formula	space group	case	theory	result
hexagonal Y2Zn3P4	P63/mmc, #194	temperature: 300	Boltzmann equation in PET-MAD, on a structure that the potential relaxed and DFT didn't	coherence (tunnelling) conductivity normalised to total κ_L at room temperature (BTE, MLIP force constants) 4 %; fractional four-phonon scattering rate Γ_4/Γ_tot of heat-carrying phonons at room temperature from the Boltzmann transport equation (BTE) using an ML interatomic potential 11 %; κ-weighted median phonon MFP (MLIP, BTE, 300 K) 15.9 nm
Li11Cd7Sn2As8	P-4m2	-	r2SCAN+rVV10, from the optical spectrum	ħω_p (Drude) 2.31 eV
cubic Pd2InTe	Fm-3m, #225	-	r2SCAN+rVV10	energy width of the hyperbolic regime 0.00 eV; C*_ab 10; color coordinate L* 73; colour coordinate a* -5; b* -8; smallest eigenvalue of the plasma frequency tensor 4.69 eV
monoclinic RuAsTe	P21/c, #14	-	DFT-r2SCAN	computed lowest direct bandgap 0.72 eV